{"formula": "SnS", "sg": "Pnma", "xc": "SevenNet-l3i5 (machine-learned potential)", "lowest q = 0 optical phonon frequency ν_opt (minus sign if imaginary) [1/cm]": 24.76}
{"formula": "tetragonal PbSrTi₂O₆", "sg": "No. 99", "case": "using the BaSrTi₂O₆ cell parameters", "expt.": "Pb0.5Sr0.5TiO3 (alloy): refractive index = 2.27 (film, at 532 nm)", "xc": "PBE", "lowest q = 0 optical phonon frequency ν_opt (minus sign if imaginary) [1/cm]": -107.7, "average ε_∞": 6.490, "directionally averaged long-wavelength refractive index": 2.548, "birefringence Δn (n_e − n_o)": -0.179}
{"formula": "tetragonal MgCuAsBr", "sg": "No. 123", "xc": "PET-OMat-S (machine-learned potential)", "lowest q = 0 optical phonon frequency ν_opt (minus sign if imaginary) [1/cm]": 24.25}
{"formula": "tetragonal TiAl₃", "sg": "No. 139", "case": "using the VAl₃ cell parameters", "xc": "r2SCAN", "lowest q = 0 optical phonon frequency ν_opt (minus sign if imaginary) [1/cm]": 235.9}